Simulation summary

Within r²SCAN, Mo2C (Pbcn) (ζ-Fe2N-type structure, axes a < c < b, in tension along [001], other stresses relaxed) is found to have a distance between the Mo-C neighbours that the load stretches most (at 0% tensile strain) of 2.097 Å, a distance between the Mo-C neighbours that the load stretches most (at 1% tensile strain) of 2.106 Å, a distance between the Mo-C neighbours that the load stretches most (at 2.5% tensile strain) of 2.121 Å, a distance between the Mo-C neighbours that the load stretches most (at 5% tensile strain) of 2.149 Å, a distance between the Mo-C neighbours that the load stretches most (at 7.5% tensile strain) of 2.180 Å and a distance between the Mo-C neighbours that the load stretches most (at 10% tensile strain) of 2.214 Å.